Relaxed structures from a DFT study of Gd on Al's site in Ga3AlP4 (P-43m)

They can include metastable forms and reference structures, such as a clean host or a free molecule. Learned potentials proposed many of the starting structures, and made any amorphous part.

A periodic cell (Al5Ga18GdP24), relaxed in r2SCAN:
48
Lattice="-5.4595 -5.4595 5.4595 -5.4595 5.4595 5.4595 -5.4595 0 -10.9189" pbc="T T T"
P -6.797 1.33 -6.851
Ga -8.128 -2.667 -5.456
Al -5.43 0.004 -5.487
Ga -8.146 2.671 -5.464
Gd -10.923 -5.409 -5.448
P -6.777 -1.318 -4.09
P -9.551 1.358 -4.092
P -12.423 3.917 -3.953
P -9.379 -3.91 -3.918
Ga -13.611 -0.012 -2.753
Ga -2.781 0.002 -2.786
Ga -10.916 -2.665 -2.674
Ga -5.459 -2.724 -2.727
Ga -8.189 0.002 -2.733
Ga -10.916 2.669 -2.676
P -4.084 -1.376 -1.375
P -6.826 1.376 -1.385
P -9.54 4.079 -1.369
P -6.803 -4.072 -1.326
P -9.556 -1.31 -1.323
P -12.289 1.329 -1.318
Al -5.456 0.007 -0.057
Ga -8.189 -2.705 -0.001
Ga -8.191 2.715 -0.002
Al -10.924 0.006 0.055
P -9.574 -4.07 1.325
P -6.824 -1.31 1.319
P -4.088 1.329 1.316
P -12.297 -1.375 1.372
P -9.555 1.375 1.382
P -6.841 4.077 1.366
Ga -10.924 -2.725 2.723
Ga -5.464 -2.666 2.67
Ga -8.191 0.002 2.729
Ga -5.463 2.67 2.674
Ga -13.598 0.004 2.783
Ga -2.772 -0.016 2.753
P -6.993 -3.918 3.916
P -3.968 3.929 3.956
P -4.116 -1.367 4.117
P -9.6 -1.321 4.086
P -6.828 1.357 4.088
Ga -8.248 -2.67 5.449
Al -10.948 -0.001 5.485
Al -5.461 0.008 5.459
Ga -8.238 2.667 5.459
P -6.807 -1.367 6.801
P -9.586 1.327 6.847

A periodic cell (Al5Ga18GdP24, charge +2), relaxed in r2SCAN with forces of up to 0.20 eV/Å left:
48
Lattice="-5.4595 -5.4595 5.4595 -5.4595 5.4595 5.4595 -5.4595 0 -10.9189" pbc="T T T"
Ga -8.2 0.018 -8.108
P -9.553 -1.381 -6.78
P -6.807 1.372 -6.803
Al -5.466 -0.041 -5.47
Ga -8.182 -2.768 -5.419
Al -10.922 0.013 -5.432
Ga -8.198 2.724 -5.438
P -9.577 -4.097 -4.072
P -12.274 -1.366 -4.088
P -6.807 -1.385 -4.087
P -9.531 1.33 -4.075
P -12.475 3.739 -3.762
Ga -2.756 -0.054 -2.855
Ga -10.894 -2.718 -2.713
Ga -13.656 -0.028 -2.701
Ga -8.159 -0.028 -2.729
Ga -5.464 2.724 -2.746
Ga -10.833 2.569 -2.576
P -9.543 -1.354 -1.361
P -4.042 -1.369 -1.381
P -6.803 1.357 -1.386
P -12.305 1.271 -1.277
P -9.533 4.076 -1.347
Al -5.415 0.024 -0.059
Ga -8.167 -2.723 -0.044
Gd -0.593 0.022 -0.03
Ga -8.162 2.699 -0.014
Al -10.908 -0.055 0.051
P -9.564 -4.065 1.307
P -6.815 -1.305 1.279
P -4.027 1.333 1.325
P -6.781 4.061 1.337
P -12.296 -1.392 1.385
P -9.535 1.361 1.352
Ga -5.347 -2.614 2.595
Ga -13.666 -0.014 2.713
Ga -8.161 0.012 2.699
Ga -10.898 2.705 2.71
Ga -5.395 2.709 2.707
P -7.084 -3.717 3.685
P -9.578 -1.314 4.044
P -6.777 1.342 4.06
P -12.288 1.37 4.061
P -4.098 4.056 4.098
Al -10.957 0.01 5.419
Ga -8.191 2.636 5.405
Ga -8.24 -2.617 5.461
P -9.553 1.32 6.809

A periodic cell (Al5Ga18GdP24, charge +2, atomic moments summing to 1.2 μB), relaxed in r2SCAN with forces of up to 0.11 eV/Å left:
48
Lattice="-5.4595 -5.4595 5.4595 -5.4595 5.4595 5.4595 -5.4595 0 -10.9189" pbc="T T T"
P -6.819 1.349 -6.86
Ga -8.098 -2.683 -5.51
Al -5.444 -0.009 -5.511
Ga -8.203 2.712 -5.486
P -6.769 -1.341 -4.102
P -9.536 1.327 -4.116
P -9.284 -3.881 -3.886
Ga -2.792 -0.067 -2.83
Ga -8.17 -0.015 -2.756
Ga -5.462 2.706 -2.761
Ga -10.924 -2.67 -2.691
Ga -10.862 2.619 -2.687
P -4.096 -1.383 -1.38
P -9.528 -1.336 -1.354
P -6.821 1.357 -1.394
P -9.544 4.062 -1.382
P -12.285 1.298 -1.345
Ga -8.181 -2.736 -0.023
Al -10.909 -0.025 0.035
Al -5.458 0.005 -0.048
Ga -8.184 2.689 -0.02
Gd -0.239 0.203 0.228
P -9.577 -4.087 1.301
P -12.286 -1.402 1.345
P -6.834 -1.337 1.309
P -4.097 1.346 1.339
P -6.833 4.05 1.342
P -9.549 1.354 1.355
Ga -5.424 -2.689 2.631
Ga -8.187 -0.016 2.71
Ga -10.909 2.71 2.707
Ga -5.463 2.713 2.723
Ga -13.575 -0.064 2.77
Ga -2.789 0.005 2.759
P -7.05 -3.892 3.809
P -9.594 -1.348 4.05
P -4.124 -1.394 4.108
P -6.822 1.327 4.068
P -12.251 1.376 4.105
P -4.116 4.066 4.094
Ga -8.259 -2.682 5.442
Ga -8.254 2.621 5.392
Al -10.953 -0.038 5.451
Al -5.48 -0.003 5.466
P -6.834 -1.387 6.807
P -9.586 1.294 6.818
P -7.058 3.786 7.037
Ga -8.207 -0.04 8.2

A periodic cell (Al5Ga18GdP24, charge -2, atomic moments summing to 0.7 μB), relaxed in r2SCAN with forces of up to 0.17 eV/Å left:
48
Lattice="-5.4595 -5.4595 5.4595 -5.4595 5.4595 5.4595 -5.4595 0 -10.9189" pbc="T T T"
P -6.804 1.333 -6.859
Ga -8.136 -2.68 -5.459
Al -5.441 0.008 -5.494
Ga -8.156 2.688 -5.478
Gd -10.951 -5.419 -5.415
P -6.782 -1.313 -4.098
P -9.556 1.366 -4.103
P -9.366 -3.935 -3.919
P -12.442 3.918 -3.933
Ga -13.595 -0.015 -2.762
Ga -2.79 -0.003 -2.804
Ga -10.907 -2.678 -2.69
Ga -5.464 -2.717 -2.73
Ga -8.193 0.007 -2.742
Ga -10.916 2.667 -2.676
P -4.087 -1.37 -1.375
P -6.828 1.377 -1.384
P -9.546 4.087 -1.368
P -6.788 -4.07 -1.315
P -9.555 -1.309 -1.327
P -12.285 1.317 -1.315
Al -5.461 0.006 -0.056
Ga -8.187 -2.701 -0.003
Ga -8.193 2.723 -0.004
Al -10.918 0 0.059
P -9.587 -4.068 1.313
P -6.822 -1.31 1.324
P -4.09 1.33 1.315
P -12.294 -1.376 1.372
P -9.553 1.378 1.382
P -6.837 4.08 1.361
Ga -10.917 -2.721 2.725
Ga -5.458 -2.679 2.679
Ga -8.184 0.007 2.735
Ga -5.454 2.685 2.683
Ga -13.583 -0.002 2.796
Ga -2.788 -0.012 2.759
P -6.987 -3.947 3.906
P -4.127 -1.367 4.128
P -9.595 -1.318 4.09
P -6.818 1.365 4.094
Ga -8.23 -2.686 5.437
Al -10.94 -0.004 5.489
Al -5.462 0.008 5.459
Ga -8.239 2.666 5.46
P -6.795 -1.373 6.787
P -9.58 1.319 6.852
P -9.44 -1.48 9.426

A periodic cell (Al5Ga18GdP24, charge -4), relaxed in r2SCAN with forces of up to 0.11 eV/Å left:
48
Lattice="-5.4595 -5.4595 5.4595 -5.4595 5.4595 5.4595 -5.4595 0 -10.9189" pbc="T T T"
P -6.827 1.33 -6.881
Ga -8.15 -2.712 -5.479
Al -5.474 0.004 -5.512
Ga -8.173 2.708 -5.496
P -6.794 -1.33 -4.112
P -9.562 1.355 -4.125
P -9.352 -3.985 -3.939
Ga -13.586 -0.037 -2.774
Ga -8.195 -0.002 -2.761
Ga -2.814 -0.017 -2.837
Ga -10.889 -2.715 -2.722
Ga -5.467 -2.727 -2.743
Ga -10.906 2.649 -2.685
Ga -5.456 2.721 -2.743
P -4.102 -1.368 -1.378
P -6.834 1.364 -1.391
P -9.559 4.087 -1.367
P -9.554 -1.325 -1.345
P -12.275 1.292 -1.325
Al -5.474 0.003 -0.051
Ga -8.19 -2.716 -0.017
Al -10.912 -0.023 0.048
Ga -8.197 2.712 -0.014
Gd -0.138 0.026 0.112
P -9.612 -4.082 1.283
P -6.834 -1.321 1.317
P -4.099 1.331 1.317
P -6.845 4.075 1.346
P -12.287 -1.383 1.373
P -9.556 1.364 1.37
Ga -5.457 -2.705 2.664
Ga -8.183 0.001 2.727
Ga -5.448 2.711 2.7
Ga -13.569 -0.015 2.802
Ga -2.822 -0.025 2.767
P -7.001 -3.975 3.862
P -4.159 -1.381 4.138
P -9.598 -1.329 4.08
P -12.236 1.379 4.146
P -6.812 1.355 4.088
Ga -8.221 -2.717 5.408
Ga -8.25 2.647 5.441
Al -10.936 -0.019 5.482
Al -5.479 -0.012 5.462
P -6.798 -1.405 6.777
P -9.578 1.292 6.84
P -7.049 3.865 7.037
P -9.47 -1.416 9.453

A periodic cell (Al5Ga18GdP24, charge -4, atomic moments summing to 0.8 μB), relaxed in r2SCAN with forces of up to 0.11 eV/Å left:
48
Lattice="-5.4595 -5.4595 5.4595 -5.4595 5.4595 5.4595 -5.4595 0 -10.9189" pbc="T T T"
Gd -5.507 0.036 -10.837
P -6.829 1.337 -6.85
P -9.595 -1.383 -6.775
Al -5.456 0.022 -5.498
Ga -8.199 2.704 -5.483
Ga -8.158 -2.703 -5.431
P -6.778 -1.302 -4.095
P -9.582 1.359 -4.104
P -9.376 -3.929 -3.874
P -12.452 3.891 -3.896
Ga -13.595 -0.051 -2.774
Ga -2.786 0.014 -2.834
Ga -10.905 -2.671 -2.66
Ga -5.453 -2.694 -2.726
Ga -8.186 0.022 -2.748
Ga -10.94 2.638 -2.646
P -4.069 -1.35 -1.376
P -6.822 1.386 -1.386
P -9.564 4.104 -1.36
P -6.767 -4.066 -1.308
P -9.541 -1.28 -1.312
P -12.325 1.28 -1.29
Al -5.457 0.013 -0.062
Ga -8.182 -2.69 -0.006
Ga -8.193 2.743 -0.012
Al -10.921 0.002 0.073
P -9.6 -4.062 1.298
P -6.826 -1.289 1.314
P -4.053 1.308 1.299
P -6.83 4.096 1.339
P -12.311 -1.362 1.375
P -9.552 1.387 1.381
Ga -5.442 -2.677 2.647
Ga -10.921 -2.701 2.713
Ga -8.183 0.021 2.732
Ga -5.443 2.665 2.655
Ga -13.582 0.01 2.817
Ga -2.791 -0.035 2.77
P -6.955 -3.956 3.864
P -4.009 3.985 3.95
P -9.589 -1.316 4.085
P -6.796 1.353 4.101
Ga -8.195 -2.723 5.398
Al -10.927 0.004 5.486
Al -5.466 -0.015 5.464
Ga -8.219 2.667 5.459
P -6.785 -1.403 6.772
P -9.558 1.311 6.84

A periodic cell (Al5Ga18GdP24, charge -3, atomic moments summing to 0.3 μB), relaxed in r2SCAN with forces of up to 0.12 eV/Å left:
48
Lattice="-5.4595 -5.4595 5.4595 -5.4595 5.4595 5.4595 -5.4595 0 -10.9189" pbc="T T T"
P -6.8 1.326 -6.873
Ga -8.138 -2.681 -5.466
Al -5.446 0.003 -5.506
Ga -8.145 2.685 -5.486
Gd -10.932 -5.42 -5.43
P -6.78 -1.315 -4.103
P -9.557 1.37 -4.115
P -9.355 -3.95 -3.922
Ga -13.571 -0.018 -2.779
Ga -8.193 0.013 -2.756
Ga -2.793 -0.006 -2.822
Ga -10.902 -2.683 -2.703
Ga -5.465 -2.726 -2.739
Ga -10.916 2.678 -2.691
P -4.086 -1.375 -1.387
P -6.828 1.372 -1.386
P -9.542 4.083 -1.373
P -6.772 -4.071 -1.308
P -9.544 -1.314 -1.338
P -12.277 1.318 -1.322
Al -5.459 -0.002 -0.062
Ga -8.186 -2.712 -0.008
Al -10.91 -0.006 0.047
Ga -8.189 2.717 -0.009
P -9.598 -4.069 1.299
P -6.824 -1.314 1.317
P -4.091 1.327 1.302
P -6.829 4.078 1.35
P -12.285 -1.377 1.368
P -9.55 1.375 1.374
Ga -10.913 -2.731 2.724
Ga -5.458 -2.684 2.674
Ga -8.176 0.012 2.73
Ga -2.792 -0.015 2.748
Ga -5.446 2.688 2.675
Ga -13.568 -0.004 2.798
P -6.988 -3.963 3.898
P -4.127 -1.364 4.121
P -9.589 -1.319 4.078
P -6.81 1.368 4.088
Ga -8.221 -2.687 5.429
Al -5.453 0.006 5.446
Al -10.92 -0.005 5.489
Ga -8.231 2.675 5.454
P -6.778 -1.37 6.769
P -9.566 1.318 6.849
P -6.976 3.941 6.97
P -9.418 -1.476 9.41

A periodic cell (Al5Ga18GdP24, charge -1, atomic moments summing to 0.4 μB), relaxed in r2SCAN:
48
Lattice="-5.4595 -5.4595 5.4595 -5.4595 5.4595 5.4595 -5.4595 0 -10.9189" pbc="T T T"
P -6.794 1.327 -6.861
Ga -8.131 -2.659 -5.457
Al -5.438 0.004 -5.495
Ga -8.144 2.671 -5.472
Gd -10.936 -5.402 -5.44
P -6.774 -1.316 -4.088
P -9.552 1.357 -4.096
P -9.372 -3.919 -3.923
Ga -2.777 0.004 -2.786
Ga -10.912 -2.662 -2.684
Ga -13.613 -0.017 -2.743
Ga -8.192 0.007 -2.736
Ga -10.917 2.67 -2.677
Ga -5.464 2.723 -2.732
P -4.084 -1.381 -1.377
P -6.826 1.372 -1.378
P -9.54 4.075 -1.367
P -6.796 -4.073 -1.316
P -9.551 -1.314 -1.322
P -12.288 1.327 -1.312
Al -5.45 0.003 -0.052
Ga -8.191 -2.717 0
Ga -8.192 2.706 0
Al -10.928 -0.001 0.051
P -9.586 -4.072 1.321
P -6.829 -1.309 1.316
P -4.085 1.333 1.309
P -12.296 -1.385 1.373
P -9.559 1.372 1.378
P -6.839 4.073 1.363
Ga -5.461 -2.658 2.672
Ga -8.188 0.007 2.731
Ga -2.771 -0.018 2.743
Ga -10.921 2.724 2.731
Ga -5.457 2.678 2.677
Ga -13.597 0.005 2.782
P -6.993 -3.92 3.911
P -3.976 3.944 3.972
P -9.605 -1.317 4.082
P -4.117 -1.349 4.116
P -6.825 1.358 4.088
Ga -8.241 -2.659 5.443
Al -10.94 -0.001 5.494
Al -5.463 0.008 5.459
Ga -8.239 2.666 5.462
P -6.809 -1.35 6.804
P -9.585 1.324 6.855
P -6.966 3.919 6.965

A periodic cell (Al5Ga18GdP24, charge +1, atomic moments summing to 0.6 μB), relaxed in r2SCAN with forces of up to 0.12 eV/Å left:
48
Lattice="-5.4595 -5.4595 5.4595 -5.4595 5.4595 5.4595 -5.4595 0 -10.9189" pbc="T T T"
P -6.807 1.326 -6.844
Ga -8.135 -2.628 -5.485
Al -5.425 0.012 -5.464
Ga -8.166 2.651 -5.453
P -6.79 -1.314 -4.081
P -9.579 1.353 -4.092
P -9.311 -3.764 -3.777
Ga -2.745 -0.009 -2.756
Ga -5.461 -2.728 -2.733
Ga -8.205 0.009 -2.727
Ga -10.954 2.701 -2.715
Ga -5.478 2.724 -2.735
Ga -10.987 -2.614 -2.634
P -4.093 -1.379 -1.39
P -6.837 1.37 -1.38
P -9.572 4.075 -1.367
P -6.805 -4.066 -1.323
P -9.565 -1.296 -1.305
P -12.324 1.343 -1.345
Al -5.473 -0.027 -0.06
Ga -8.207 -2.713 0.01
Gd -16.017 0.033 0.018
Al -10.945 0.031 0.043
Ga -8.204 2.712 -0.011
P -6.839 -1.338 1.337
P -4.095 1.305 1.282
P -6.847 4.085 1.336
P -9.56 -4.08 1.359
P -12.319 -1.366 1.357
P -9.568 1.376 1.373
Ga -5.525 2.621 2.604
Ga -5.487 -2.701 2.687
Ga -8.212 -0.011 2.716
Ga -2.747 -0.01 2.701
Ga -13.603 -0.023 2.813
P -3.918 3.811 3.809
P -6.885 -4.035 4.01
P -9.581 -1.357 4.076
P -4.109 -1.357 4.074
P -6.843 1.345 4.068
Ga -8.222 -2.727 5.422
Al -5.456 0.014 5.425
Ga -8.209 2.706 5.43
Al -10.92 -0.015 5.466
P -6.816 -1.366 6.769
P -9.576 1.366 6.81
P -6.887 4.01 6.859
Ga -8.165 0.013 8.11

A periodic cell (Al11Ga36GdP48), relaxed in r2SCAN:
96
Lattice="5.4595 10.9189 5.4595 5.4595 5.4595 -10.9189 -5.4595 10.9189 -5.4595" pbc="T T T"
P 1.367 15.007 -12.288
Al 0.004 10.914 -10.919
Ga 2.729 13.639 -10.919
Al 0.004 16.367 -10.919
Ga 2.728 19.105 -10.916
Gd 5.469 27.271 -10.905
P 4.094 9.547 -9.553
P 1.365 12.274 -9.56
P -1.366 15.011 -9.555
P 4.094 15.003 -9.558
P 1.363 17.738 -9.556
P 4.091 20.471 -9.553
Ga 0.01 8.179 -8.191
Ga 2.73 10.913 -8.192
Ga 0 13.634 -8.199
Ga 5.456 13.638 -8.188
Ga 2.733 16.37 -8.194
Ga 5.458 19.102 -8.195
Ga 2.725 21.83 -8.185
Ga 5.466 8.235 -8.132
Ga 5.45 24.511 -8.139
P 4.095 6.818 -6.817
P 1.365 9.552 -6.826
P 6.824 9.592 -6.783
P -1.359 12.277 -6.827
P 4.092 12.273 -6.823
P 1.368 14.995 -6.846
P 6.824 15.006 -6.831
P 4.102 17.734 -6.83
P 1.363 20.463 -6.828
P 6.797 20.499 -6.84
P 4.081 23.169 -6.786
Al -0.001 5.454 -5.454
Ga 2.719 8.174 -5.459
Al -0.001 10.908 -5.457
Ga 2.729 13.64 -5.465
Ga 8.133 13.586 -5.455
Ga -2.671 13.695 -5.455
Al 0.024 16.37 -5.492
Al 5.46 16.366 -5.461
Ga 2.741 19.104 -5.469
Ga 8.142 19.149 -5.468
Al 5.428 10.909 -5.435
Ga 2.727 24.558 -5.45
P 1.359 6.814 -4.094
P -1.368 9.547 -4.092
P 4.073 9.535 -4.091
P 1.361 12.281 -4.099
P 6.777 12.25 -4.077
P 4.092 15.005 -4.098
P -1.323 15.051 -4.096
P 1.383 17.71 -4.141
P 6.824 17.735 -4.1
P 4.136 20.454 -4.126
P -3.933 12.455 -3.937
P 9.374 14.84 -3.924
Ga 0.005 19.047 -2.786
Ga 2.786 21.828 -2.785
Ga 2.727 5.452 -2.73
Ga 0.001 8.181 -2.73
Ga 5.456 8.181 -2.732
Ga -2.685 10.926 -2.684
Ga 2.721 10.911 -2.729
Ga 0.001 13.645 -2.73
Ga 5.448 13.644 -2.719
Ga -2.728 16.375 -2.729
Ga 2.734 16.371 -2.734
Ga 8.135 16.368 -2.672
P 1.532 20.304 -1.543
P 1.366 4.087 -1.368
P -1.364 6.816 -1.366
P 4.097 6.814 -1.37
P 1.363 9.545 -1.364
P 4.087 12.273 -1.361
P 1.366 15.012 -1.37
P -1.364 17.737 -1.364
P 4.133 17.71 -1.378
P -1.335 12.285 -1.334
P 6.792 14.995 -1.326
Al 0 5.449 -0.001
Ga 2.732 8.177 -0.004
Al 0 10.903 0.001
Al 5.456 10.906 -0.002
Ga 2.726 13.643 -0.003
Al 0.001 16.368 0
Ga 2.778 19.054 -0.01
P 1.334 12.282 1.333
P 4.079 15.039 1.339
P 1.362 6.817 1.361
P 4.089 9.546 1.363
P 6.819 12.274 1.36
P 1.363 17.742 1.362
Ga 2.687 10.924 2.686
Ga 5.453 13.688 2.681
Ga 2.727 16.377 2.727
P 3.948 12.434 3.947

A periodic cell (Al11Ga36GdP48, charge -1, atomic moments summing to 0.3 μB), relaxed in r2SCAN:
96
Lattice="5.4595 10.9189 5.4595 5.4595 5.4595 -10.9189 -5.4595 10.9189 -5.4595" pbc="T T T"
P 1.364 15.004 -12.288
Gd 5.463 5.494 -10.904
Ga 2.731 13.636 -10.922
Al 0.004 16.363 -10.921
Ga 2.729 19.104 -10.916
P 4.097 9.542 -9.557
P 1.369 12.273 -9.566
P -1.363 15.011 -9.557
P 4.096 15.003 -9.559
P 1.363 17.737 -9.559
P 4.094 20.474 -9.555
Ga 2.732 10.906 -8.194
Ga 0 13.625 -8.202
Ga 5.458 13.635 -8.186
Ga 2.735 16.367 -8.193
Ga -0.003 19.097 -8.191
Ga 5.459 19.101 -8.193
Ga 2.726 21.83 -8.183
Ga 5.463 8.227 -8.127
Ga 5.449 24.504 -8.143
P 4.092 6.814 -6.816
P 1.364 9.553 -6.825
P 6.818 9.592 -6.779
P -1.359 12.273 -6.829
P 4.092 12.272 -6.822
P 1.366 14.991 -6.848
P 6.825 15.004 -6.827
P 4.104 17.735 -6.827
P 1.361 20.463 -6.826
P 6.793 20.501 -6.833
P 4.079 23.173 -6.781
Ga 2.718 8.168 -5.462
Al -0.002 10.904 -5.46
Ga 2.73 13.639 -5.466
Ga 8.141 13.584 -5.451
Ga -2.666 13.688 -5.461
Al 0.029 16.368 -5.495
Al 5.463 16.363 -5.461
Ga 2.744 19.102 -5.471
Ga 8.137 19.145 -5.467
Al 5.459 21.831 -5.458
Al 5.425 10.907 -5.431
Ga 2.727 24.554 -5.448
P 1.357 6.814 -4.094
P -1.368 9.546 -4.096
P 4.072 9.531 -4.093
P 1.361 12.281 -4.103
P 6.775 12.255 -4.076
P 4.094 15.005 -4.098
P -1.319 15.051 -4.103
P 1.385 17.714 -4.146
P 6.825 17.733 -4.099
P 4.138 20.452 -4.125
P -3.917 12.469 -3.923
P 9.401 14.844 -3.947
Ga 0.01 19.044 -2.777
Ga 2.776 21.81 -2.774
Ga 2.727 5.446 -2.729
Ga -0.001 8.178 -2.73
Ga -2.682 10.921 -2.681
Ga 2.722 10.908 -2.728
Ga 0.002 13.643 -2.73
Ga 5.447 13.642 -2.714
Ga -2.724 16.367 -2.725
Ga 2.736 16.372 -2.732
Ga 8.145 16.351 -2.683
Ga 5.472 19.093 -2.73
P 1.504 20.315 -1.516
P 1.364 4.083 -1.366
P -1.364 6.815 -1.366
P 4.097 6.814 -1.37
P 1.361 9.544 -1.363
P 4.087 12.273 -1.358
P 1.366 15.013 -1.367
P -1.364 17.738 -1.362
P 4.133 17.717 -1.375
P -1.333 12.287 -1.332
P 6.794 14.994 -1.324
Al 0 5.443 -0.003
Ga 2.733 8.174 -0.004
Al 0 10.901 0
Al 5.457 10.903 -0.002
Ga 2.727 13.642 -0.001
Al 0.002 16.37 0
Al 5.46 16.372 -0.001
Ga 2.77 19.053 -0.013
P 1.334 12.283 1.331
P 4.087 15.04 1.334
P 1.363 6.814 1.36
P 4.093 9.543 1.362
P 6.822 12.27 1.359
P 1.364 17.742 1.361
Ga 2.688 10.918 2.684
Ga 5.457 13.682 2.676
Ga 2.726 16.369 2.726
P 3.932 12.452 3.93

A periodic cell (Al11Ga36GdP48, charge +1, atomic moments summing to 0.6 μB), relaxed in r2SCAN:
96
Lattice="5.4595 10.9189 5.4595 5.4595 5.4595 -10.9189 -5.4595 10.9189 -5.4595" pbc="T T T"
Ga -0.004 13.601 -13.592
P 1.371 15.018 -12.29
Ga 2.709 8.226 -10.923
Al 0.029 10.915 -10.927
Ga -2.723 13.648 -10.912
Ga 2.734 13.654 -10.923
Al 0.003 16.381 -10.92
Ga 2.736 19.115 -10.913
P 4.097 9.556 -9.551
P 1.373 12.283 -9.563
P -1.361 15.015 -9.556
P 4.101 15.007 -9.56
P 1.368 17.742 -9.558
P 4.103 20.475 -9.555
Ga -2.657 10.925 -8.257
Ga 0.015 8.189 -8.194
Ga 2.733 10.927 -8.192
Ga 0.008 13.648 -8.202
Ga 5.462 13.647 -8.191
Ga 2.738 16.378 -8.2
Ga 0.002 19.108 -8.191
Ga 5.466 19.109 -8.196
Ga 2.734 21.831 -8.185
Ga 2.677 5.467 -8.131
Ga 5.466 8.245 -8.134
P 4.095 6.827 -6.819
P 1.37 9.554 -6.828
P 6.835 9.591 -6.786
P -1.354 12.286 -6.831
P 4.098 12.278 -6.825
P 1.381 14.996 -6.849
P 6.831 15.005 -6.831
P 4.108 17.731 -6.838
P 1.369 20.463 -6.826
P 6.823 20.488 -6.847
P 4.088 23.164 -6.787
Ga -2.659 8.136 -5.475
Ga 2.724 8.188 -5.454
Al 0.004 10.921 -5.465
Ga 2.736 13.647 -5.463
Ga 8.135 13.591 -5.456
Ga -2.674 13.703 -5.451
Al 0.027 16.369 -5.497
Al 5.47 16.376 -5.464
Ga 2.751 19.109 -5.474
Al 0.011 5.452 -5.444
Al 5.437 10.914 -5.44
P 1.398 17.698 -4.151
P 1.364 6.822 -4.09
P 4.08 9.54 -4.087
P -1.36 9.554 -4.097
P 6.788 12.244 -4.074
P 1.366 12.283 -4.099
P -1.319 15.049 -4.093
P 4.106 15.003 -4.102
P 6.832 17.74 -4.099
P 4.146 20.456 -4.135
P -3.944 12.455 -3.945
P 9.359 14.834 -3.909
Ga 0.005 2.768 -2.762
Ga 0.017 19.044 -2.802
Ga -2.721 5.472 -2.732
Ga 2.73 5.461 -2.729
Ga 0.004 8.193 -2.728
Ga -2.679 10.943 -2.686
Ga 2.728 10.921 -2.73
Ga 5.457 13.648 -2.722
Ga 0.011 13.655 -2.731
Ga 2.747 16.372 -2.738
P 1.579 20.276 -1.588
P 1.371 4.094 -1.365
P -1.358 6.825 -1.363
P 4.101 6.817 -1.373
P 1.37 9.549 -1.366
P 4.095 12.273 -1.362
P 1.375 15.017 -1.369
P -1.354 17.741 -1.369
P 4.148 17.7 -1.381
P -1.327 12.292 -1.335
P 6.801 14.994 -1.327
Al 0.004 5.459 0.001
Ga 2.735 8.185 -0.006
Al 0.014 10.914 0.004
Al 5.468 10.916 -0.001
Ga 2.736 13.651 -0.005
Al 0.011 16.382 -0.001
Gd 0.061 21.732 0.016
P 1.358 12.284 1.344
P 4.085 15.03 1.35
P 1.368 6.822 1.361
P 4.101 9.543 1.358
P 6.83 12.28 1.361
P 1.37 17.751 1.359
Ga 2.735 5.467 2.729
Ga 2.712 10.926 2.699
P 3.991 12.402 3.98

A periodic cell (Al5Ga18GdP24, charge +1, net moment 1 μB), relaxed in HSE06 with forces of up to 0.13 eV/Å left:
48
Lattice="-5.4595 -5.4595 5.4595 -5.4595 5.4595 5.4595 -5.4595 0 -10.9189" pbc="T T T"
P -6.812 1.319 -6.848
Ga -8.125 -2.625 -5.497
Al -5.431 0.008 -5.47
Ga -8.164 2.653 -5.456
P -6.791 -1.314 -4.079
P -9.584 1.359 -4.097
P -9.287 -3.747 -3.763
Ga -2.745 0.004 -2.759
Ga -8.206 0.016 -2.734
Ga -10.964 2.697 -2.717
Ga -5.477 2.724 -2.735
Ga -10.988 -2.611 -2.626
P -4.083 -1.376 -1.393
P -6.837 1.368 -1.38
P -9.581 4.067 -1.369
P -6.807 -4.062 -1.335
P -9.553 -1.297 -1.307
P -12.315 1.328 -1.338
Al -5.464 -0.022 -0.067
Ga -8.203 -2.716 0.013
Gd -16.027 0.047 0.041
Al -10.939 0.02 0.047
Ga -8.204 2.713 -0.011
P -6.833 -1.327 1.326
P -4.089 1.305 1.28
P -6.851 4.083 1.344
P -9.57 -4.083 1.35
P -12.315 -1.37 1.356
P -9.563 1.37 1.371
Ga -5.516 2.621 2.607
Ga -5.493 -2.701 2.681
Ga -8.207 -0.011 2.719
Ga -2.754 -0.02 2.702
Ga -10.912 2.735 2.723
Ga -13.601 -0.038 2.816
P -3.923 3.826 3.821
P -6.877 -4.038 4.018
P -4.122 -1.361 4.078
P -9.591 -1.348 4.077
P -6.843 1.351 4.074
Ga -8.224 -2.722 5.415
Al -5.461 0.015 5.427
Ga -8.216 2.701 5.439
Al -10.938 -0.017 5.464
P -6.813 -1.372 6.766
P -9.59 1.353 6.809
P -6.886 4.014 6.853
Ga -8.161 0.011 8.107

A periodic cell (Al5Ga18GdP24), relaxed in HSE06 with forces of up to 0.10 eV/Å left:
48
Lattice="-5.4595 -5.4595 5.4595 -5.4595 5.4595 5.4595 -5.4595 0 -10.9189" pbc="T T T"
P -6.795 1.332 -6.851
Ga -8.13 -2.666 -5.451
Al -5.436 0.005 -5.486
Ga -8.142 2.67 -5.463
Gd -10.927 -5.417 -5.449
P -6.775 -1.319 -4.09
P -9.554 1.357 -4.095
P -9.369 -3.909 -3.909
Ga -13.608 -0.013 -2.756
Ga -2.783 0.002 -2.793
Ga -10.911 -2.665 -2.674
Ga -5.454 -2.725 -2.727
Ga -8.187 0.004 -2.734
Ga -10.917 2.666 -2.675
P -4.087 -1.369 -1.373
P -6.823 1.374 -1.382
P -9.546 4.081 -1.365
P -6.799 -4.072 -1.325
P -9.553 -1.309 -1.323
P -12.291 1.33 -1.317
Al -5.458 0.008 -0.05
Ga -8.189 -2.708 -0.001
Al -10.923 0.006 0.049
Ga -8.191 2.717 -0.003
P -9.58 -4.071 1.322
P -6.827 -1.309 1.32
P -4.089 1.332 1.316
P -12.293 -1.37 1.371
P -9.556 1.373 1.378
P -6.836 4.08 1.36
Ga -10.925 -2.724 2.723
Ga -5.468 -2.665 2.669
Ga -8.193 0.003 2.731
Ga -5.463 2.67 2.674
Ga -13.595 0.002 2.789
Ga -2.775 -0.015 2.755
P -7.005 -3.912 3.905
P -3.954 3.918 3.948
P -4.118 -1.367 4.117
P -9.603 -1.321 4.089
P -6.825 1.356 4.092
Ga -8.247 -2.669 5.446
Al -10.944 0.004 5.485
Al -5.461 0.005 5.459
Ga -8.241 2.668 5.456
P -6.804 -1.366 6.8
P -9.584 1.331 6.848
P -6.977 3.906 6.978
